{"compound": "Si₃CGe₂", "space_group": "P3m1, #156", "system": "neutral F interstitial, calculated in a cell of 24 atoms", "method": "DFT (PBE)", "density of states within about 0.4 eV of the Fermi level [states/eV per atom]": 0.186}
{"compound": "ordered AlP₀.₅As₀.₅", "space_group": "Pmn2₁, #31", "method": "MACE-MPA-0 (machine-learned potential)", "remark": "without LO-TO splitting", "highest zone-center phonon [cm⁻¹]": 405}
{"compound": "Co₂Sb", "space_group": "P4/nmm, #129", "system": "neutral Sb monovacancy, 24-atom cell, Co-rich growth conditions", "method": "DFT (PBEsol)", "formation energy [eV]": 2.96}
{"compound": "GaAl4P5", "space_group": "Imm2", "method": "r2SCAN meta-GGA", "hole mass (harmonic mean over directions) [m_e]": 0.337}
{"compound": "3C-AlN (110)", "system": "d_slab = 10.9 Å", "method": "SCAN", "ionization energy [eV]": 5.81, "measured": "AlN (P63mc): ionisation energy 9.5 eV (air-exposed epitaxial film, unchanged after sputter and anneal, synchrotron ARUPS)"}
{"compound": "WMoSe₂Te₂", "system": "sheet", "method": "GLLB-SC", "hole mass (harmonic mean over directions) [m_e]": 0.606}
{"compound": "ZrS₂", "space_group": "Pca2₁, #29", "method": "PET-OMat-S (machine-learned potential)", "volume [Å³ per atom]": 20.3}
{"compound": "Zn₆MoWN₈", "space_group": "Pm, #6", "method": "PBEsol+U", "calculated band gap [eV]": 2.40}